DFT results

| Crystal | Method | Remark | Result |
|---|---|---|---|
| AlBrCl_ad → AlBr_ad + Cl_ad on Al-terminated γ-TiAl (110) | optB88-vdW//rev-vdW-DF2 | the same calculation in rev-vdW-DF2 missed its lab check | transition-state energy relative to the adsorbed reactant 0.32 eV |
| the reaction CH3NCH2* → CH3NCH* + H* on Si-terminated C49-TiSi2(021) (axes a < c < b) | RPBE//rev-vdW-DF2 | - | transition-state energy relative to the adsorbed reactant 0.76 eV; E$_{a}$,app (from the gas-phase reactant) 0.06 eV |
| the reaction CH3CHC* → CH2CHC* + H* on Ir(211) | optB88-vdW//rev-vdW-DF2 | the same calculation in rev-vdW-DF2 missed its lab check | transition-state energy relative to the adsorbed reactant 0.59 eV |
| bond-breaking step that turns adsorbed CH$_{3}$NH into adsorbed CH$_{2}$NH plus hydrogen adatom on Al/Ni-terminated NiAl(110) | optB88-vdW//rev-vdW-DF2 | the same calculation in rev-vdW-DF2 missed its lab check | transition-state energy relative to the adsorbed reactant 1.11 eV |